Simulation summary

crystal  case  theory  remark  result
amorphous InGaZnO4 (cooled at 270 K/ps)  O atom (bonded to 1 In and 3 Zn at 1.97 to 2.15 Å) (the lower in coupling of 2 such), defect-free, quenched sample 1  HSE06 on r2SCAN geometries  such values missed their lab check; a learned potential made the glass  quadrupole coupling C_Q of ¹⁷O -1.28 MHz
a-SiO2 (4.1 OH/nm²)  MoO2Cl2 adsorbed on a full inhibitor layer of ethanol (bound by EtOH + OH* → C2H5O* + H2O; 3.4 per nm²), less one molecule per cell,, 1.45 nm² cell  transition-state theory on r2SCAN+rVV10  not checked against measurements; one patch of a glass that a learned potential made; the slab has a lower form; with estimated vibrations  Arrhenius activation energy of molecular desorption (400 °C) 0.71 eV; log10 of the prefactor of molecular desorption in s⁻¹ (400 °C) 17.4; log10 of the rate constant of molecular desorption in s⁻¹ (250 °C) 10.6; log10 of the rate constant of molecular desorption in s⁻¹ (400 °C) 12.1; log10 of the rate constant of molecular desorption in s⁻¹ (550 °C) 13.1